Calculated properties

RPBE//rev-vdW-DF2 gives the reaction MoO2Br2* + Zn* → MoO2Br* + ZnBr* on Mo(110) (remark: this method puts whole depositions too far uphill) a reaction energy at infinite separation of the adsorbed species of 0.21 eV.
r²SCAN+rVV10 predicts that the reaction Hf(NMe2)4 → C8H23HfN4* + H* (by C-H scission; Hf(NMe2)4 = tetrakis(dimethylamido)hafnium) at a full inhibitor layer of (dimethylamino)trimethylsilane (bound by SiMe3(NMe2) → SiC5H14N* + ½ H2; 1.9 per nm²), less one molecule per cell, on clean Ru(0001) (A = 1.57 nm² per cell) (remark: not checked against measurements; the inhibitors move aside, over an unknown barrier) has a reaction energy to the adsorbed products, relative to the separated reactants of -3.51 eV.